Calculated properties

zinc blende beryllium polonide was studied in r²SCAN+rVV10, where its average volume per atom equals 25.0 Å³ per atom.